Simulation summary

Cl_O in a-InGaZnO₄, charge +1, as a chloride ion, with Cl bonded to Zn at 2.23 Å, Zn at 2.50 Å, Zn at 2.52 Å
functional: DFT (r2SCAN)
remark: a learned potential made the glass
highest harmonic vibrational frequency of the defect atoms (host fixed): 269 cm^-1
Bader charge q_Bader of that Cl: -0.62 e

F_O defect in a-In-Ga-Zn-O with a cation ratio of In:Ga:Zn = 2:2:1, charge -1, as a fluoride ion, with two electrons trapped near it, with F bonded to Ga at 1.93 Å, Ga at 1.99 Å, In at 2.62 Å
functional: DFT (r2SCAN)
remark: a learned potential made the glass; in a larger cell the conduction band may take its electrons
highest harmonic vibrational frequency of the defect atoms (host fixed): 427 cm^-1
Bader charge q_Bader of that F: -0.80 e

amorphous indium gallium oxide (2:1 In:Ga) with one O replaced by F, charge -1, as a fluoride ion, with two electrons trapped near it, with F bonded to Ga at 1.91 Å, In at 2.22 Å, In at 2.44 Å
functional: DFT (r2SCAN)
remark: a learned potential made the glass
highest harmonic vibrational frequency of the defect atoms (host fixed): 423 cm^-1
Bader charge q_Bader of that F: -0.80 e

O_i defect in amorphous In-Ga-Zn oxide, cation ratio In:Ga:Zn = 1:3:6, charge -2, as an oxide ion, with O bonded to Zn at 1.95 Å, Zn at 1.99 Å, Zn at 2.07 Å, Ga at 2.11 Å
functional: DFT (r2SCAN)
remark: a learned potential made the glass
highest harmonic vibrational frequency of the defect atoms (host fixed): 490 cm^-1
Bader charge q_Bader of that O: -1.31 e

F_i defect in amorphous In-Ga-Zn oxide, cation ratio In:Ga:Zn = 1:1:2, charge -1, as a fluoride ion, with F bonded to In at 2.15 Å, In at 2.19 Å, Zn at 2.20 Å, In at 2.28 Å
functional: DFT (r2SCAN)
remark: a learned potential made the glass
highest harmonic vibrational frequency of the defect atoms (host fixed): 437 cm^-1
Bader charge q_Bader of that F: -0.79 e

Cl_O defect in a-In-Ga-Zn-O with a cation ratio of In:Ga:Zn = 2:1:1, charge -1, as a chloride ion, with two electrons trapped near it, with Cl bonded to In at 2.61 Å, In at 2.70 Å, In at 2.76 Å, In at 2.92 Å, In at 2.96 Å
functional: DFT (r2SCAN)
remark: a learned potential made the glass; the ion has left its site, so it's more like an interstitial near a neutral vacancy; in a larger cell the conduction band may take its electrons
highest harmonic vibrational frequency of the defect atoms (host fixed): 296 cm^-1
Bader charge q_Bader of that Cl: -0.70 e

N_O defect in a-In-Ga-Zn-O with a cation ratio of In:Ga:Zn = 1:2:1, charge -1, as a nitride ion, with N bonded to Ga at 1.96 Å, Zn at 1.97 Å, In at 2.13 Å, In at 2.16 Å
functional: DFT (r2SCAN)
remark: a learned potential made the glass
highest harmonic vibrational frequency of the defect atoms (host fixed): 655 cm^-1
Bader charge q_Bader of that N: -1.63 e

interstitial O in amorphous In-Ga oxide (In:Ga = 1:2), charge -2, as an oxide ion, with O bonded to Ga at 1.92 Å, In at 2.04 Å, In at 2.07 Å
functional: DFT (r2SCAN)
remark: a learned potential made the glass
highest harmonic vibrational frequency of the defect atoms (host fixed): 645 cm^-1
Bader charge q_Bader of that O: -1.30 e